Simulation summary

In6SnBi in P4/mmm, No. 123 / r2SCAN meta-GGA (remark: elastically unstable) / 11 component of the elastic stiffness tensor in Voigt notation 42.1 GPa / 12 component of the elastic stiffness tensor in Voigt notation 47.1 GPa / 13 component of the elastic stiffness tensor in Voigt notation 39.8 GPa / 33 component of the elastic stiffness tensor in Voigt notation 46.5 GPa / 44 component of the elastic stiffness tensor in Voigt notation 9.0 GPa / 66 component of the elastic stiffness tensor in Voigt notation 1.8 GPa
K3Cu2O4 in Cmcm, No. 63 / r2SCAN meta-GGA / 11 component of the elastic stiffness tensor in Voigt notation 106 GPa / 12 component of the elastic stiffness tensor in Voigt notation 23.3 GPa / 13 component of the elastic stiffness tensor in Voigt notation 17.7 GPa / 22 component of the elastic stiffness tensor in Voigt notation 63.2 GPa / 23 component of the elastic stiffness tensor in Voigt notation 27.0 GPa / 33 component of the elastic stiffness tensor in Voigt notation 114 GPa
Ag6ScF12 in R-3, No. 148 / r2SCAN meta-GGA / 15 component of the elastic stiffness tensor in Voigt notation -2.1 GPa
CrMnB4 in P6/mmm, No. 191 / r2SCAN meta-GGA / 11 component of the elastic stiffness tensor in Voigt notation 579 GPa / 12 component of the elastic stiffness tensor in Voigt notation 124 GPa / 13 component of the elastic stiffness tensor in Voigt notation 63.9 GPa / 33 component of the elastic stiffness tensor in Voigt notation 319 GPa / 44 component of the elastic stiffness tensor in Voigt notation 138 GPa